Computed values

crystal, symmetry, case, theory, IP [eV]
monoclinic Sb2S3, No. 14, "two-dimensional (2D) nanosheet, number of layers: 2", r2SCAN+rVV10+SOC, 5.94